Simulation summary

compound  symmetry  system  theory  remark  result
Cu3SiTe4  I-42m  neutral Cu vacancy (site 2 of 2), 32-atom cell, from the pure elements  r²SCAN  -  formation energy E_f 0.66 eV
Bi3Sb9Se10Cl2Te6  P1, no. 1  middle pair  r2SCAN+D3(BJ)  -  calculated widest DOS gap near the Fermi level EF 0.405 eV; calculated ε(lowest unoccupied) − ε(highest occupied) 0.000 eV
chromium tetraphosphide(001) slab  C2/c, no. 15  10.6 Å film  PBEsol+DMFT  -  calculated band-gap energy 0.00 eV
Si3CSn2  Cm  -  r²SCAN  -  electronic DOS in a window of about ±0.2 eV centered on the Fermi energy 0.049 states/eV per atom
ScSbSe3  -  two-dimensional crystal  LDA  -  electron affinity χ 4.94 eV
Rb2Au2SeTe(010) slab  Amm2, no. 38  7.0 Å film  LDA  doubtful: it includes the strain energy of another functional's geometry  γ_surf 0.24 J/m^2
Y2BiSbO8(010) slab  Cmmm, no. 65  3.6 Å film  r2SCAN+rVV10  -  electron affinity χ 5.17 eV
YLu3Sc4In4O2  Amm2, no. 38  -  SevenNet-0 (machine-learned potential)  -  aggregate shear-wave velocity VS 1.739 km s⁻¹; elastic-constant Debye temperature TD 206.8 K
Ta2Nb5Rh  I4/mmm, no. 139  neutral missing Ta atom, 32-atom cell  r²SCAN  -  average outward relaxation of the first-neighbor shell around the defect -0.039 Å; largest displacement magnitude among host-lattice atoms 0.075 Å
Zr4Zn2In5  P2/m, no. 10  -  r²SCAN  -  elastic-constant Debye temperature TD 328.2 K
Hf3Zr2C3N2  Cm, no. 8  substitutional S impurity at the C site (site 1 of 3), 1 in 9  r²SCAN  -  substitution energy E_sub 0.24 eV
HfVGa  -  film with its surfaces parallel to the (100) planes, about 9 Å thick (on the ordered crystal's own axes), with In for the outermost Ga  HSE06  -  electronic DOS in a window of about ±0.2 eV centered on the Fermi energy 0.631 states/eV per atom
K3Sb2(110) slab  C2/c, no. 15  19.3 Å film  HSE06  -  work function 2.07 eV
LaPdZn  Pnma  -  r²SCAN  -  E_form -0.73 eV/atom
IrRh3  I4/mmm  (100) surface, 9.5 Å film  r²SCAN  -  work function 5.24 eV
BaAgBiS3  P21/m  (100) surface, 8.2 Å film  HSE06  -  electron affinity χ 4.48 eV